When the initial complex of MoBr4 with AlH(CH3)2 on the gas-phase ligand-exchange pathway to MoHBr3 + Al(CH3)2Br (triplet) is calculated with ωB97X-D3(BJ), the entropy at 298 K and 1 bar relative to the separated reactants is -179.6 J/(mol K), the Mo-Al distance (additional bond between the two reactants) is 2.99 Å, the Mo-Al Mayer bond order (additional bond between the two reactants) is 0.13, the Mo-C distance (additional bond between the two reactants) is 2.43 Å, the Mo-C Mayer bond order (additional bond between the two reactants) is 0.49 and the total Hirshfeld charge on the first reactant's atoms is 0.10 e.

When the product complex of the gas-phase ligand exchange WOF4 + Si2H6 → WH(O)F3 + SiH3SiH2F (singlet) is calculated with ωB97X-D3(BJ), the entropy at 298 K and 1 bar relative to the separated reactants is -137.9 J/(mol K) and the total Hirshfeld charge on the first reactant's atoms is -0.14 e.

We ran ωB97X-D3(BJ) on the initial complex of IrF6 with BH3 on the gas-phase ligand-exchange pathway to IrHF5 + BH2F (quartet) and found that its entropy at 298 K and 1 bar relative to the separated reactants is -97.0 J/(mol K), its total Hirshfeld charge on the first reactant's atoms is -0.27 e and its net spin population on the first reactant's atoms is 2.08.

When the reactant-side complex along the gas-phase reaction path from MoOCl4 + SiH(OSiH3)3 to MoO(Si(OSiH3)3)Cl3 + HCl (singlet; second reactant: a molecular model of a hydride; surface modeled: silica) is calculated with ωB97X-D3(BJ), the entropy at 298 K and 1 bar relative to the separated reactants is -192.0 J/(mol K), the Mo-O distance (additional bond between the two reactants) is 2.49 Å, the Mo-O Mayer bond order (additional bond between the two reactants) is 0.17 and the total Hirshfeld charge on the first reactant's atoms is 0.06 e.